First-principles data

reaction Hf(CH3O)(MeCp)2(CH3)* → Hf(MeCp)2(CH3)* + CH3O* on Hf/N-terminated HfN(100) by harmonic transition-state theory on RPBE//rev-vdW-DF2 (remark: the reactant is unbound in this method, so this means little) → log10 k_fwd (s⁻¹) at 200 °C -0.1, log10 k_fwd (s⁻¹) at 300 °C 1.9, log10 k_fwd (s⁻¹) at 400 °C 3.4
amorphous indium gallium zinc oxide with an atomic ratio of In:Ga:Zn = 3:2:1, O atom (bonded to 1 In, 1 Ga and 1 Zn; 3.15 Å from the defect) at interstitial H (charge -1; as a hydroxyl; nearest metals Ga at 2.3 Å, In at 2.3 Å, In at 2.6 Å, In at 2.9 Å and Ga at 2.9 Å) by LAK on r2SCAN geometries (remark: such values missed their lab check; a learned potential made the glass; it may ionize in a larger cell; metals trap two of the electrons, and in HSE06 such forms are almost never as stable as charge +1) → ¹⁷O QCC (C_Q) 5.36 MHz
a-In-Zn-O (cation ratio In:Zn = 2:1), O atom (bonded to 3 In at 2.05 to 2.17 Å), quenched structure 4, no defects by LAK on r2SCAN geometries (remark: such values missed their lab check; a learned potential made the glass) → ¹⁷O QCC (C_Q) 4.77 MHz
zinc-blende ZnS(110), with one H2S for each top Zn, a third of them split into SH and H, band of the torsion of SH bonded to Zn (mixed with the torsion of SH2 bonded to Zn; one mode per cell) at the reacting site before the step S-H* + MoO2Cl2 → S-MoO2Cl* + HCl, 1.2 nm² cell by r2SCAN+rVV10 (remark: less sure, as it couples to atoms that were held) → harmonic wavenumber 424 cm-1, vibrational wavenumber in the harmonic approximation with hydrogen exchanged for deuterium 302 cm-1
gas-phase dissociative electron attachment e⁻ + NbF5(NMe3) → NbF4(NMe3) + F⁻ by ωB97M-V//ωB97X-D3(BJ) (remark: not checked against measurements) → thermochemical threshold at 0 K 1.96 eV
Ce-doped wurtzite Zn0.67Mg0.33O with Ce on 2.08% of cation sites and charge-compensating vacancies on 2.08% of cation sites, unstressed, one Zn30Mg16CeO48 SQS, +P to −P along the lowest unconstrained path located, 48 f.u. switched by PBEsol (remark: not checked against measurements; its saddle is one of uniform reversal) → activation barrier for ferroelectric switching 53.6 meV per formula unit
zinc-blende CdS, nickel interstitial (Ni_i) by DD-RSH-CAM (remark: a lower state may be missing; less sure for a partly filled d or f shell; this method missed its lab check) → charge-state transition level (+2/+1) referenced to the VBM 2.20 eV, charge-state transition level (+2/+1) under the CBM 0.48 eV
non-crystalline SiO2 layer over a non-crystalline InGaZnO4 underlayer, added Cl atom (bonded to 3 In at 2.57 to 2.67 Å; 1.5 Å into the amorphous InGaZnO4 from the interface) at an O vacancy with added Cl (charge +1; 1.5 Å into the amorphous InGaZnO4 from the interface) in a stack by HSE06 ΔSCF (remark: atoms' shifts narrowly missed their lab check; one small model of the interface) → Cl 2p3/2 photoelectron binding energy E_b (from the a-InGaZnO4 valence-band top, scale anchored to one experimental line) 197.76 eV
S on O's site near the interface of amorphous Al2O3 on monolayer MoS2, 3.6 Å into the amorphous Al2O3 from interface 1, at a site bonded to 3 Al, Fermi level at the VBM of monolayer MoS2, against orthorhombic S8 and O2 molecules by HSE06+D3(BJ) (remark: one site in one model; includes a wider rearrangement of the stack; not converged with the cell's size; not checked against measurements) → defect formation energy E_f for q = +2 2.24 eV
amorphous indium gallium zinc oxide with an atomic ratio of In:Ga:Zn = 1:3:6, Zn atom (neighbours O at 1.95, 1.96 and 2.20 Å; H at 1.56 Å; nearest metal Zn at 2.73 Å; 1.56 Å from the defect) at an O vacancy holding one H (charge 0; as H on metal; the missing O was bonded to 1 Ga and 3 Zn; nearest metals Zn at 1.5 Å, Zn at 1.9 Å, Zn at 2.3 Å, Ga at 2.5 Å and In at 3.6 Å) by LAK on r2SCAN geometries (remark: a learned potential made the glass; it may ionize in a larger cell; this form is never the stable one in HSE06) → spin-up minus spin-down s-electron count in the atomic PAW sphere 0.016 electrons, n_p↑ − n_p↓ within the atomic PAW sphere 0.012 electrons, spin-up minus spin-down d occupation in the atom's PAW sphere 0.001 electrons
amorphous indium gallium zinc oxide with an atomic ratio of In:Ga:Zn = 10:1:1, O atom (bonded to 2 In and 1 Zn; 2.78 Å from the defect) at an O vacancy holding two H (charge 0; as two H on metals; the missing O was bonded to 2 Ga and 1 Zn; nearest metals Ga at 1.6 Å, Ga at 2.1 Å, Zn at 2.1 Å, Ga at 3.2 Å and In at 3.5 Å) by LAK on r2SCAN geometries (remark: such values missed their lab check; a learned potential made the glass; includes a lasting rearrangement of the glass) → ¹⁷O QCC (C_Q) 2.42 MHz
amorphous indium gallium zinc oxide with an atomic ratio of In:Ga:Zn = 2:3:1, O atom (neighbours Ga at 1.83 Å (which has 4 O), Ga at 1.92 Å (4 O), In at 2.36 Å (6 O), Zn at 2.42 Å (5 O)), quenched structure 7, no defects, broadening of 1 eV, energy axis shifted so the ZnO peak matches experiment by r2SCAN with half a core hole (remark: not checked against measurements; a learned potential made the glass) → O K-edge XANES peak height (absolute cross section, peak 1 of 3) 1.14 Mb, O K-edge XANES peak height (absolute cross section, 2nd of 3 peaks) 1.60 Mb, oxygen K-edge X-ray absorption cross section at peak 3 of 3 0.66 Mb
a 6-atom Zn cluster on a free monolayer of MoS2, with one top S in 16 missing, lowest form found, unreacted with the surface by HSE06+D3(BJ)//r2SCAN+rVV10 (remark: the same calculation in r2SCAN+rVV10 missed its lab check; a larger cell may hold a lower, longer shape) → E_b = (E_slab + n E_atom − E_cluster/slab)/n 0.99 eV
F-terminated m-HfO2(-111) (18.3 F nm⁻²), Al atom (bonded to 3 Cl, and to F of the surface) of intact adsorbed AlCl3, areal coverage of 0.76 per square nanometer by r2SCAN ΔSCF on r2SCAN+rVV10 geometries (remark: not checked against measurements; the surface is metastable, as it has a lower form; a bond of the surface opens) → E_B(Al 2p3/2) − E_B(Al 2p3/2 of Al bonded to 3 Cl in gas-phase AlCl3) -0.48 eV, Al 2p3/2 binding-energy shift excluding final-state relaxation, relative to Al coordinated to 3 Cl in gaseous AlCl3 0.44 eV, final-state effect on the Al 2p3/2 core-electron binding energy shift from Al bonded to 3 Cl in gaseous AlCl3 -0.92 eV
amorphous indium gallium zinc oxide with an atomic ratio of In:Ga:Zn = 1:3:2, O atom (bonded to 2 Ga and 1 Zn at 1.85 to 2.00 Å), quenched structure 8, no defects by LAK on r2SCAN geometries (remark: such values missed their lab check; a learned potential made the glass) → ¹⁷O QCC (C_Q) 4.63 MHz
inward diffusion of S at the Si/Ti-terminated Ti5Si3(0001) surface, 2.1 S atoms/nm², from its most stable site up to 2.15 Å deep to that 2.15 to 4.3 Å deep by rev-vdW-DF2 (remark: not checked against measurements) → overall energy barrier without zero-point correction 3.58 eV, ΔZPE‡ -0.02 eV, frequency factor at 300 °C 6.3e+12 s⁻¹